{"formula": "CrSnF4", "sg": "C2/c", "xc": "r2SCAN+U", "G [GPa]": 16.7, "Young modulus [GPa]": 42.7, "lateral contraction ratio ν": 0.28, "density [g cm⁻³]": 4.72, "incompressibility K [GPa]": 29.9, "AU": 2.7}